According to r2SCAN, AlHf₂B₂ [#187] has a density of 9.68 g/cm³, an energy above competing phases of 49 meV/atom, a cohesive energy of 6.52 eV/atom and a states at Fermi level of 0.26 per eV per atom.
At the r2SCAN level, BaMo2N4 [I-4] shows a density of 4.59 g/cm³, an energy above competing phases of 146 meV/atom, a cohesive energy of 5.27 eV/atom and a states at Fermi level of 0.50 per eV per atom.
At the r²SCAN+D4 level, VNbHgO₆ [#12] shows a density of 5.98 g/cm³ and an energy above competing phases of 23 meV/atom.
According to r²SCAN+rVV10, K₂TeOF₄ [#63] has a density of 3.68 g/cm³, an energy above competing phases of 10 meV/atom and a cohesive energy of 3.83 eV/atom.
At the r²SCAN+rVV10 level, Sn₂Ti₂K₂O₇ [#164] shows a density of 3.76 g/cm³, an energy above competing phases of 9 meV/atom and a cohesive energy of 5.46 eV/atom.
At the PBEsol level, CuTlIn [F-43m] shows a density of 9.81 g/cm³ and a states at Fermi level of 0.35 per eV per atom.
According to r²SCAN+rVV10, Cs6HgTe4 [P63mc] has a density of 4.68 g/cm³ and a cohesive energy of 2.54 eV/atom.
According to r2SCAN, LaGeH [#63] has a density of 6.35 g/cm³, an energy above competing phases of -104 meV/atom, a cohesive energy of 4.28 eV/atom and a states at Fermi level of 0.17 per eV per atom.